Q: What does PBEsol give for Rb2NiH4 in I4/mmm?
A: The E_f is -0.19 eV/atom.

Q: What does PET-OMat-S (machine-learned potential) give for As1 Ga4 In1 Sb4 in R3m, No. 160?
A: The E_f is -0.14 eV/atom.

Task: estimate the r2SCAN result for Cs1 Fe1 I3 in C2/m, No. 12.
Answer: E_f -1.10 eV/atom

Task: estimate the PBEsol result for Nb5Ru in Cmmm.
Answer: E_f -0.16 eV/atom